rev-vdW-DF2 predicts that Sr2BiInS5 [Cmc21] (remark: doubtful: it includes the strain energy of another functional's geometry) has a ΔH$_f$ of -1.38 eV per atom.
vdW-DF3-opt1 gives the lithium silver fluoride Li$_2$AgF$_3$ [Immm, No. 71] a ΔH$_f$ of -2.33 eV per atom.
PBEsol predicts that α-AgAlO$_2$ has a ΔH$_f$ of -2.02 eV per atom.
LDA gives AgSb$_3$S$_6$ [C2/m, No. 12] a ΔH$_f$ of -0.24 eV per atom.
rev-vdW-DF2 predicts that the calcium thorium bromide CaThBr$_6$ [C2/m, No. 12] (remark: doubtful: it includes the strain energy of another functional's geometry) has a ΔH$_f$ of -2.10 eV per atom.
PET-OMAD-S (machine-learned potential) gives the ruthenium bismuth selenide RuBiSe [P2$_1$/c, No. 14] a ΔH$_f$ of -0.28 eV per atom.
PBEsol predicts that MgHgZn3Te5 [R3m] has a ΔH$_f$ of -0.41 eV per atom.
PBEsol predicts that the potassium iridium selenide KIrSe$_2$ [P-3m1, No. 164] has a ΔH$_f$ of -0.64 eV per atom.